Within r2SCAN, ordered MgGe<sub>0.5</sub>Si<sub>0.5</sub>O<sub>3</sub> in R3 (R3 ordering, 100% unlike pairs) (remark: doubtful: it includes the strain energy of another functional's geometry) is found to have an energy relative to the R3 ordering with 25% unlike pairs of 87.50 meV per atom.